When C6 Nb1 Ti5 (space group C2/m) is calculated with r²SCAN, the volume is 10 Å³/atom.

When the H interstitial in Al1 I5 Nb1 S2 (space group C2/m) is calculated with the study of a defect (r2SCAN+rVV10, against HSE06's band edges), the defect's formation energy in mid-gap, under the growth that favours it is 1.13 eV.

We ran r2SCAN+rVV10 on Ba2 Hf1 Te4 (space group Pbam) and found that its bulk modulus is 35 GPa.

When Ag1 B1 Hg2 S4 (space group Pmn21) is calculated with r²SCAN, the volume is 21 Å³/atom.

When CsNbO3 (space group Pbcm) is calculated with r²SCAN, the density is 4.33 g/cm³, the energy above competing phases is 108 meV/atom and the cohesive energy is 5.75 eV/atom.

When AgTeO3 (space group R3) is calculated with r²SCAN, the density is 6.49 g/cm³ and the cohesive energy is 3.43 eV/atom.

We ran r²SCAN on hollandite-type IrO2 and found that its shear modulus is 45 GPa and its Young's modulus is 124 GPa.

When Cs2 La1 N1 O11 Th5 (space group Pm) is calculated with HSE06, the calculated band gap with spin-orbit coupling is 3.03 eV, the density is 8.40 g/cm³ and the energy above competing phases is 73 meV/atom.

When As2 Cd2 S5 Sr6 (space group R-3m) is calculated with r2SCAN+rVV10, the volume is 27 Å³/atom.

We ran r²SCAN on As6 Ca1 O24 Th4 (space group P1) and found that its bulk modulus is 58 GPa.

We ran HSE06 on Rb2Zn3Se4 (space group Ibam) and found that its volume is 28 Å³/atom.

When the He interstitial in Ni3 Si4 Ta16 (space group P422) is calculated with r²SCAN (remark: in a cell of 23 atoms), the binding energy of one added He atom is -2.27 eV and the volume that one added He atom takes up is 3.4 Å³.